Q: What does HISS give for C on Al's site next to a vacancy of O in alpha-Al2O3 (R-3c) (net spin 1 μB at charge 0 and 2 μB at charge -1) (remark: it has rearranged away from the named sites; one charge is never the lowest (negative U); the same atoms are lower as another defect; such values missed their lab check)?
A: The Franck–Condon shift dFC in charge state 0, from the geometry of charge state -1 is 2.17 eV and the Franck–Condon shift dFC in charge state -1, from the geometry of charge state 0 is 4.18 eV.

Task: estimate the HSE06 hybrid DFT result for Pd on Ti's site in rutile TiO2 (P42/mnm) (net spin 2 μB at charge +2 and 1 μB at charge +1) (remark: the same atoms are lower as another defect; depends on the cell's size; from an extrapolated curve; such values missed their lab check).
Answer: Franck–Condon shift dFC in charge state +2, from the geometry of charge state +1 0.98 eV and Huang–Rhys S of the final charge state +2 after a vertical transition at the geometry of charge state +1 36

Task: estimate the HSE06 hybrid DFT result for a nearest-neighbor Pt_Si–F_i pair in diamond cubic Si (M_tot = 1 μ_B at q = 0, M_tot = 0 μ_B at q = -1, metastable state at q = -1) (remark: such values missed their lab check).
Answer: Franck–Condon shift dFC in charge state 0, from the geometry of charge state -1 0.15 eV, Huang–Rhys S of the final charge state 0 after a vertical transition at the geometry of charge state -1 8.8, ħΩ (charge 0, 0/-1 configuration coordinate) 17 meV, Franck–Condon shift dFC in charge state -1, from the geometry of charge state 0 0.13 eV, Huang–Rhys S of the final charge state -1 after a vertical transition at the geometry of charge state 0 8.3 and ħΩ (charge -1, 0/-1 configuration coordinate) 16 meV

Q: What does HSE06 hybrid DFT give for C_O in orthorhombic hafnium oxide (HfO2) (Pca21, #29) (oxygen site having 4 hafnium neighbours, mean distance 2.18 Å, excess of spin-up over spin-down worth 0 μB at charge +4 and 1 μB at charge +3, charge +3 relaxed to a metastable form) (remark: it has rearranged away from the named sites; from an extrapolated curve; such values missed their lab check)?
A: The Franck–Condon shift dFC in charge state +3, from the geometry of charge state +4 is 1.31 eV and the Huang–Rhys S of the final charge state +3 after a vertical transition at the geometry of charge state +4 is 61.

Task: estimate the HISS result for C on O's site next to a vacancy of O in beta-Ga2O3 (C2/m) (on the O site with 4 Ga neighbours at a mean 2.01 Å and the O site with 3 Ga neighbours at a mean 1.87 Å, net spin 0 μB at charge +2 and 1 μB at charge +1, in a metastable form at charge +1) (remark: one charge is never the lowest (negative U); such values missed their lab check).
Answer: Franck–Condon shift dFC in charge state +2, from the geometry of charge state +1 2.47 eV

Task: estimate the r2SCAN meta-GGA result for a nearest-neighbor Zr_Si–Li_i pair in α-quartz SiO2 (P3221, #154) (net spin moment: 1 μB for charge 0, 0 μB for charge -1) (remark: such values missed their lab check).
Answer: Franck–Condon shift dFC in charge state 0, from the geometry of charge state -1 3.37 eV

Task: estimate the HISS result for interstitial F next to interstitial H in bixbyite In2O3 (Ia-3) (net spin 1 μB at charge +1 and 0 μB at charge 0) (remark: from an extrapolated curve; such values missed their lab check).
Answer: Franck–Condon shift dFC in charge state +1, from the geometry of charge state 0 0.99 eV and Huang–Rhys S of the final charge state +1 after a vertical transition at the geometry of charge state 0 34

Q: What does HISS give for a nearest-neighbor H_i–O_i pair in 4H-SiC (M_tot = 1 μ_B at q = 0, M_tot = 0 μ_B at q = -1, metastable state at q = 0) (remark: one charge is never the lowest (negative U); such values missed their lab check)?
A: The Franck–Condon shift dFC in charge state 0, from the geometry of charge state -1 is 0.61 eV, the Huang–Rhys S of the final charge state 0 after a vertical transition at the geometry of charge state -1 is 7.1, the ħΩ (charge 0, 0/-1 configuration coordinate) is 82 meV, the Franck–Condon shift dFC in charge state -1, from the geometry of charge state 0 is 0.85 eV, the Huang–Rhys S of the final charge state -1 after a vertical transition at the geometry of charge state 0 is 8.6 and the ħΩ (charge -1, 0/-1 configuration coordinate) is 96 meV.

Q: What does HISS give for C on O's site in hexagonal La2O3 (P-3m1) (net spin 0 μB at charge +4 and 1 μB at charge +3, in a metastable form at charge +3) (remark: it has rearranged away from the named sites; one charge is never the lowest (negative U); such values missed their lab check)?
A: The Franck–Condon shift dFC in charge state +4, from the geometry of charge state +3 is 1.65 eV, the Huang–Rhys S of the final charge state +4 after a vertical transition at the geometry of charge state +3 is 50, the ħΩ (charge +4, +4/+3 configuration coordinate) is 30 meV, the Franck–Condon shift dFC in charge state +3, from the geometry of charge state +4 is 1.33 eV, the Huang–Rhys S of the final charge state +3 after a vertical transition at the geometry of charge state +4 is 39 and the ħΩ (charge +3, +4/+3 configuration coordinate) is 30 meV.

Task: estimate the r2SCAN meta-GGA result for a nearest-neighbor Al_Ga–V_Ga pair in hexagonal GaN (net spin moment: 2 μB for charge -1, 1 μB for charge -2) (remark: such values missed their lab check).
Answer: Franck–Condon shift dFC in charge state -1, from the geometry of charge state -2 0.35 eV, Huang–Rhys S of the final charge state -1 after a vertical transition at the geometry of charge state -2 7.6, ħΩ (charge -1, -1/-2 configuration coordinate) 34 meV, Franck–Condon shift dFC in charge state -2, from the geometry of charge state -1 0.36 eV, Huang–Rhys S of the final charge state -2 after a vertical transition at the geometry of charge state -1 7.4 and ħΩ (charge -2, -1/-2 configuration coordinate) 38 meV

Q: What does HSE06 hybrid DFT give for Ge_Si in sinoite (Si2N2O) (net spin moment: 0 μB for charge 0, 1 μB for charge -1) (remark: one charge is never the lowest (negative U); from an extrapolated curve; such values missed their lab check)?
A: The Franck–Condon shift dFC in charge state -1, from the geometry of charge state 0 is 1.98 eV and the Huang–Rhys S of the final charge state -1 after a vertical transition at the geometry of charge state 0 is 48.

Q: What does r2SCAN meta-GGA give for N on O's site next to Zn on Ga's site in InGaZnO4 (P2/m) (with its cations ordered, on the O site with 2 Ga + 2 Zn neighbours at a mean 1.99 Å, net spin 2 μB at charge +2 and 1 μB at charge +1, in a metastable form at charge +1) (remark: one charge is never the lowest (negative U); from an extrapolated curve; such values missed their lab check)?
A: The Franck–Condon shift dFC in charge state +1, from the geometry of charge state +2 is 1.23 eV and the Huang–Rhys S of the final charge state +1 after a vertical transition at the geometry of charge state +2 is 38.

Q: What does DD-r²SCAN give for a vanadium dopant on an Y site in bixbyite Y2O3 (Y site in a shell of 6 O, mean radius 2.28 Å, charge states +2 and +1 with net moments of 0 μB and 1 μB respectively) (remark: such values missed their lab check)?
A: The Franck–Condon shift dFC in charge state +2, from the geometry of charge state +1 is 1.35 eV, the Huang–Rhys S of the final charge state +2 after a vertical transition at the geometry of charge state +1 is 35, the ħΩ (charge +2, +2/+1 configuration coordinate) is 35 meV, the Franck–Condon shift dFC in charge state +1, from the geometry of charge state +2 is 1.52 eV, the Huang–Rhys S of the final charge state +1 after a vertical transition at the geometry of charge state +2 is 48 and the ħΩ (charge +1, +2/+1 configuration coordinate) is 28 meV.

Task: estimate the HSE06 hybrid DFT result for V_O in bixbyite Sc2O3 (net spin moment: 1 μB for charge +1, 0 μB for charge 0) (remark: such values missed their lab check).
Answer: Franck–Condon shift dFC in charge state +1, from the geometry of charge state 0 0.89 eV, Huang–Rhys S of the final charge state +1 after a vertical transition at the geometry of charge state 0 16, ħΩ (charge +1, +1/0 configuration coordinate) 48 meV, Franck–Condon shift dFC in charge state 0, from the geometry of charge state +1 0.85 eV, Huang–Rhys S of the final charge state 0 after a vertical transition at the geometry of charge state +1 15 and ħΩ (charge 0, +1/0 configuration coordinate) 47 meV

Task: estimate the HISS result for Rh_Ti in tetragonal SrTiO3 (net spin moment: 2 μB for charge +1, 1 μB for charge 0) (remark: depends on the cell's size; may include a distortion of the host itself; such values missed their lab check).
Answer: Franck–Condon shift dFC in charge state +1, from the geometry of charge state 0 0.94 eV, Huang–Rhys S of the final charge state +1 after a vertical transition at the geometry of charge state 0 17, ħΩ (charge +1, +1/0 configuration coordinate) 47 meV, Franck–Condon shift dFC in charge state 0, from the geometry of charge state +1 1.00 eV, Huang–Rhys S of the final charge state 0 after a vertical transition at the geometry of charge state +1 18 and ħΩ (charge 0, +1/0 configuration coordinate) 48 meV

Task: estimate the HISS result for vanadium (V, which isn't a vacancy) on Mg's site in MgO (Fm-3m) (net spin 2 μB at charge +1 and 3 μB at charge 0) (remark: such values missed their lab check).
Answer: Franck–Condon shift dFC in charge state +1, from the geometry of charge state 0 1.36 eV, Huang–Rhys S of the final charge state +1 after a vertical transition at the geometry of charge state 0 16, ħΩ (charge +1, +1/0 configuration coordinate) 81 meV, Franck–Condon shift dFC in charge state 0, from the geometry of charge state +1 1.38 eV, Huang–Rhys S of the final charge state 0 after a vertical transition at the geometry of charge state +1 17 and ħΩ (charge 0, +1/0 configuration coordinate) 80 meV